DFT results

r2SCAN+rVV10 run on ZnBr3Cl (No. 15) finished: density = 3.65 g/cm³, energy above competing phases = 31 meV/atom, cohesive energy = 2.17 eV/atom
HSE06 run on Sn2CaN2 (No. 164) finished: calculated band gap = 1.6 eV
PBEsol run on Ag4MgCa (No. 65) finished: phonon-limited resistivity at 300 K along the best direction = 5.02 μΩ cm, ratio of the highest to the lowest resistivity by direction = 2.32, resistivity at 300 K of a square wire 8 nm wide = 12.7 μΩ cm
rev-vdW-DF2 run on Bi2TeI (No. 166) finished: formation energy = -0.3 eV/atom
PBEsol run on SrAs (No. 189) finished: calculated band gap = 0.0 eV
r²SCAN run on OsLaN2 (No. 123) finished: resistivity at 300 K = 12 μΩ cm
r2SCAN+rVV10 run on In2Te2Se (No. 9) finished: magnetic moment = 0.0 μB/atom
DD-r2SCANH run on LiCaN (Pnma) finished: calculated band gap = 3.0 eV
r²SCAN run on CsAsO2 (Ama2) finished: volume = 26 Å³/atom
PET-OMat, quasi-harmonic to first order (on a structure that the potential relaxed and DFT didn't) run on NiAs2O6 (No. 162) finished: mean linear thermal expansion at 300 K by a learned potential = 9.6 10⁻⁶/K, mean linear thermal expansion from 300 to 1000 K by a learned potential = 11.5 10⁻⁶/K, mean Grüneisen parameter at 300 K by a learned potential = 1.31, thermal expansion along a at 300 K by a learned potential = 6.3 10⁻⁶/K, thermal expansion along b at 300 K by a learned potential = 6.3 10⁻⁶/K, thermal expansion along c at 300 K by a learned potential = 16.2 10⁻⁶/K
r²SCAN run on SrBeF4 (strontium fluoroberyllate) (No. 14) finished: magnetic moment = 0.0 μB/atom
r2SCAN+rVV10 run on AgBa2LiTe4 (No. 115) finished: density = 5.95 g/cm³, energy above competing phases = 29 meV/atom, cohesive energy = 3.67 eV/atom, states at Fermi level = 0.12 per eV per atom
r2SCAN+rVV10 run on AgLiBr2 (No. 166) finished: largest Brillouin figure n⁷p²/ρv = 395.4 10⁻⁹ m² s/kg, change of the mean refractive index with pressure = 15.93 10⁻³ per GPa, largest stress-optic coefficient = 32.5 per TPa, largest acousto-optic figure of merit for longitudinal sound = 19.21 10⁻¹⁵ s³/kg
r²SCAN run on Na8Te3F2 (No. 119) finished: density = 3.39 g/cm³, cohesive energy = 2.97 eV/atom
r²SCAN run on Sn2NBr (No. 15) finished: calculated Kane energy of the transition across the least direct gap = 0.09 eV, calculated height of the onset of absorption above the band gap = 1.08 eV
DD-r2SCANH with spin-orbit coupling run on Li2SrSiO4 (lithium strontium orthosilicate) (No. 152) finished: calculated band gap = 8.4 eV
HSE06+D3 run on Ca2Li2Se3 (No. 166) finished: calculated least direct gap = 4.38 eV, density = 3.70 g/cm³, energy above competing phases = 2 meV/atom
PBEsol, at 300 K with vibrations run on NbZrC2 (No. 166) finished: volume at 300 K with vibrations by PBEsol = 11.89 Å³ per atom
HSE06 run on AlLi3As2 (No. 72) finished: calculated least direct gap = 2.00 eV
an optimally tuned hybrid (PBE-based) run on α-lithium oxide finished: calculated excess of the least direct gap over the band gap, by the optimally tuned hybrid = 0.54 eV, tuned share of exact exchange at short range = 34.8 %, spread of the Wannier function that it's tuned on = 0.93 Å²
HSE06 run on AuSbS (No. 29) finished: calculated band gap = 0.7 eV
PBEsol run on Al2Hf (No. 65) finished: volume = 17 Å³/atom
r²SCAN run on Cd(SCN)2 (cadmium thiocyanate) (No. 12) finished: volume = 20 Å³/atom
r2SCAN+rVV10 run on InZr2C MAX phase finished: density = 7.04 g/cm³, energy above competing phases = -32 meV/atom, cohesive energy = 6.43 eV/atom, states at Fermi level = 0.26 per eV per atom [experimental value: density = 7.1 g/cm³ (theoretical density from lattice parameters)]